{"formula": "BiSF", "sg": "R-3m", "xc": "r²SCAN+D4", "total magnetic moment per atom [μB per atom]": 0.00}
{"formula": "BeMnAl2O6", "sg": "Pmn2_1", "xc": "r²SCAN+U", "remark": "the magnetic order is undecided", "total magnetic moment per atom [μB per atom]": 0.30}
{"formula": "Ba2BiCoO6", "sg": "P4_2/mnm", "xc": "r²SCAN+U", "total magnetic moment per atom [μB per atom]": 0.00}
{"formula": "BaAl3", "sg": "Cmcm", "xc": "r²SCAN", "total magnetic moment per atom [μB per atom]": 0.00}